Simulation summary

Task: estimate the ωB97M-V/C-PCM//B3LYP-D4 result for the H<sub>3</sub>O⁺-assisted cleavage of the Si–N bond of Si(NH<sub>2</sub>)(OH)<sub>2</sub>-NHSiH<sub>3</sub> (a Si3N4 model cluster) by HF in water (3 more waters included explicitly, 1 mol dm⁻³ etchant with its components already associated, proceeds associatively) (remark: this method missed its lab check; no saddle was found, so a constrained structure stands in for it).
Answer: ΔG‡ for Si-N bond cleavage via TS3 measured from the separated reactants at 25 °C -65.3 kJ/mol

Q: What does PBE0-D3(BJ)/SMD//B3LYP-D4 give for the aqueous cleavage of the Si-O bond of Si(OSiH3)2F-OSiH3 (a cluster model of SiO2) by water (3 further explicit waters, in pure water, associative path) (remark: this method missed its lab check; in ωB97M-V/SMD it lies below a neighboring minimum, so is no barrier from that side)?
A: The Gibbs free energy of TS3 (H transfer) relative to the separated reactants at 25 °C is 51.5 kJ/mol.

Q: What does LC-ωPBE-D3(BJ)/SMD//B3LYP-D4 give for aqueous Si-O scission with H<sub>2</sub>SO<sub>4</sub> as the etching species (Si(OH)<sub>3</sub>-OSi(OH)<sub>3</sub> cluster for SiO<sub>2</sub>) (3 more waters included explicitly, 1 mol dm⁻³ etchant with its components already associated, proceeds associatively) (remark: this method missed its lab check; in ωB97M-V/SMD it lies below a neighboring minimum, so is no barrier from that side)?
A: The ΔG‡ for Si-O bond cleavage via TS3 measured from the separated reactants at 25 °C is 59.1 kJ/mol.

Task: estimate the LC-ωPBE-D3(BJ)/SMD//B3LYP-D4 result for the aqueous cleavage of the Si-O bond of SiF3-OSi(OH)3 (a cluster model of SiO2) by HF with H3PO4 (3 further explicit waters, etchant at 1 mol/L, its parts already together, associative path) (remark: this method missed its lab check; in ωB97M-V/SMD it lies below a neighboring minimum, so is no barrier from that side).
Answer: Gibbs free energy of TS3 (H transfer) relative to the separated reactants at 25 °C 8.1 kJ/mol and free energy of the H-transfer transition state TS4 relative to the isolated reactants at 25 °C 24.3 kJ/mol

Task: estimate the ωB97M-V/C-PCM//B3LYP-D4 result for the reaction of Si(OSiH<sub>3</sub>)<sub>2</sub>F–OSiH<sub>3</sub> (model compound for SiO<sub>2</sub>) with HF and the H<sub>3</sub>O⁺ ion that cleaves the Si–O linkage in water (3 more waters included explicitly, 1 mol dm⁻³ etchant with its components already associated, proceeds associatively) (remark: this method missed its lab check; in ωB97M-V/SMD it lies below a neighboring minimum, so is no barrier from that side).
Answer: ΔG‡ for Si-O bond cleavage via TS3 measured from the separated reactants at 25 °C 50.3 kJ/mol

Q: What does ωB97M-V/SMD//B3LYP-D4 give for the aqueous cleavage of the Hf-N bond of Hf(NH2)3-NHHf(NH2)3 (a cluster model of a nitrogen-rich nitride of Hf) by H2O2 (keeping its O-O bond) (3 further explicit waters, etchant at 1 mol/L, a path on which the metal first binds the new group) (remark: this method missed its lab check; in ωB97M-V/SMD it lies below a neighboring minimum, so is no barrier from that side; includes the metal's uptake of water; the metal may hold too few waters; forms with a further bridge, which can be much lower, were left out)?
A: The ΔG‡ for Hf-N bond cleavage via TS3 measured from the separated reactants at 25 °C is -438.4 kJ/mol.

Q: What does ωB97M-V/SMD//B3LYP-D4 give for the cleavage of the Si–Si bond in the Si cluster model SiH<sub>2</sub>(SiH<sub>3</sub>)-SiH<sub>3</sub> by aqueous HF<sub>2</sub>⁻ (with 3 extra explicit water molecules and 1 M etchant, via an associative route) (remark: this method missed its lab check; in ωB97M-V/SMD it lies below a neighboring minimum, so is no barrier from that side)?
A: The ΔG(TS3) vs. separated reactants (Si–F formation, H transfer, 25 °C) is 97.9 kJ/mol.

Q: What does PBE0-D3(BJ)/SMD//B3LYP-D4 give for the aqueous Si(OH)<sub>3</sub>-H + F⁻ reaction (Si–H scission) (with 3 extra explicit water molecules and 1 M etchant, via an associative route) (remark: this method missed its lab check; in ωB97M-V/SMD it lies below a neighboring minimum, so is no barrier from that side)?
A: The Gibbs free energy of TS3 (H transfer) relative to the separated reactants at 25 °C is 38.8 kJ/mol.

Task: estimate the PBE0-D3(BJ)/SMD//B3LYP-D4 result for the cleavage of the Sn–O bond by aqueous F⁻ in the Sn(OH)<sub>3</sub>-OSn(OH)<sub>3</sub> cluster model of SnO<sub>2</sub> (plus 6 explicit H2O, etchant conc. 1 M, route beginning with attachment of the incoming group to the metal) (remark: this method missed its lab check; no saddle was found, so a constrained structure stands in for it; includes the metal's uptake of water; the metal may hold too few waters; forms with a further bridge, which can be much lower, were left out).
Answer: ΔG‡ for Sn-O bond cleavage via TS3 measured from the separated reactants at 25 °C -51.3 kJ/mol

Q: What does PBE0-D3(BJ)/SMD//B3LYP-D4 give for the aqueous cleavage of the Si-N bond of Si(OH)3-NHSiH3 (a cluster model of silicon nitride) by HF2⁻ with NH4⁺ (3 further explicit waters, etchant at 1 mol/L, its parts already together, associative path) (remark: this method missed its lab check; in ωB97M-V/SMD it lies below a neighboring minimum, so is no barrier from that side)?
A: The ΔG‡ for Si-N bond cleavage via TS3 measured from the separated reactants at 25 °C is -0.8 kJ/mol.

Task: estimate the PBE0-D3(BJ)/SMD//B3LYP-D4 result for the breaking of the Hf-O bond by HCl(aq) in hafnium silicate modeled as the cluster Hf(OH)<sub>3</sub>-OSi(OH)<sub>3</sub> (explicit solvation by 3 extra waters, 1 molar etchant in preassociated form, bond from metal to entering group formed first) (remark: this method missed its lab check; no saddle was found, so a constrained structure stands in for it; includes the metal's uptake of water; the metal may hold too few waters; forms with a further bridge, which can be much lower, were left out).
Answer: ΔG‡ for Hf-O bond cleavage via TS3 measured from the separated reactants at 25 °C -11.2 kJ/mol

Task: estimate the ωB97M-V/C-PCM//B3LYP-D4 result for Zr–N bond cleavage in Zr(OH)<sub>3</sub>-NHZr(OH)<sub>3</sub> (a cluster model of an oxidized zirconium nitride surface) by HF<sub>2</sub>⁻ in aqueous solution (plus 3 explicit H2O, etchant conc. 1 M, route beginning with attachment of the incoming group to the metal) (remark: this method missed its lab check; no saddle was found, so a constrained structure stands in for it; includes the metal's uptake of water; the metal may hold too few waters; forms with a further bridge, which can be much lower, were left out).
Answer: ΔG‡ for Zr-N bond cleavage via TS3 measured from the separated reactants at 25 °C -194.0 kJ/mol